## amorphous indium-zinc oxide (1:5 In:Zn), Zn atom (bonded to 4 O; 3.81 Å from the defect) at interstitial H (charge -1; as H on metal; nearest metals Zn at 1.7 Å, Zn at 1.8 Å, Zn at 2.2 Å, Zn at 2.7 Å and Zn at 2.7 Å)
r2SCAN results
remark: such values missed their lab check; a learned potential made the glass; usually not the lowest form at this charge
⁶⁷Zn C_Q: 17.3 MHz
EFG asymmetry parameter η: 0.05